DFT results

gas-phase abstraction Ru(C2H5)Cp(CO)2 + NH2 → Ru(CH3CH)Cp(CO)2 + NH3 by transition-state theory with Eckart tunneling on PBE0-D3(BJ)//ωB97X-D3(BJ) (remark: not checked against measurements) => log10 of the rate constant in cm³ molecule⁻¹ s⁻¹ (100 °C, high-pressure limit) -12.8, log10 of the rate constant in cm³ molecule⁻¹ s⁻¹ (200 °C, high-pressure limit) -12.9, log10 of the rate constant in cm³ molecule⁻¹ s⁻¹ (300 °C, high-pressure limit) -12.9, log10 of the rate constant in cm³ molecule⁻¹ s⁻¹ (400 °C, high-pressure limit) -12.9
(110) surface of silicon with every outermost atom terminated by a single hydrogen atom, etch step (*Si)(*SiH)2SiBr + HF(g) → (*Si)(*SiH)SiBrF + *SiH2 (HF breaking the Si-Si chain bond), A$_{cell}$ = 1.25 nm² by rev-vdW-DF2//r2SCAN+rVV10 (remark: r2SCAN+rVV10 missed its lab check on barriers) => activation barrier (from the adsorbed state) 2.12 eV, transition-state energy (relative to the separated reactants) 1.90 eV, reverse barrier 1.51 eV
Pca2₁ Hf$_{0.5}$Zr$_{0.5}$O$_2$ with 6.25% Y on cation sites and 3.12% F on anion sites, zero stress, one Hf$_{15}$Zr$_{15}$Y$_2$O$_{62}$F$_2$ special quasirandom structure (SQS) by r2SCAN+rVV10 => volume per cation site 33.89 Å³, mean polar displacement of the anions from their fluorite sites 0.284 Å
the gas-phase dissociative ionization e⁻ + AlMe2(NCO) → AlMe2⁺ + NCO + 2 e⁻ by B2GP-PLYP-D3(BJ)//ωB97X-D3(BJ) (remark: not checked against measurements) => thermochemical threshold energy at 0 K 11.67 eV
Hacac adsorbed on Si-terminated CoSi2(111), Hacac: acetylacetone (enol) by rev-vdW-DF2 (remark: this method missed its lab check on binding energies) => harmonic free energy of adsorption at 10 Pa (200 °C) 0.60 eV, harmonic free energy of adsorption at 10 Pa (300 °C) 0.90 eV, harmonic free energy of adsorption at 10 Pa (400 °C) 1.20 eV
gas-phase dissociative ionization e⁻ + InH2Ph → InHPh + H⁺ + 2 e⁻ by CCSD(T)//ωB97X-D3(BJ) (remark: not checked against measurements) => thermochemical threshold energy at 0 K 16.66 eV
reaction OH* → H* + O* on Co/Si-terminated CoSi(100) precovered with 15.4 Si per nm², slab cell with a surface area of 1.17 nm² by rev-vdW-DF2 (remark: this method missed its lab check on clean surfaces' barriers; the surface itself rearranges; the layer rearranges into a higher form than its reference, and a lower one may exist; the barrier may be too high, as the path starts above the reactants' lowest state) => reverse activation barrier from the separately adsorbed products 1.77 eV
Cu (Fm$\bar{3}$m), $\mathrm{He_{i}}$ center, alternative low-energy site, He coordinated by 6 Cu, 1.79 Å from the nearest ideal Cu position by r²SCAN (remark: not checked against measurements) => relative energy (above r2SCAN's most stable site, which has He next to 4 Cu; without zero-point energy) 0.05 eV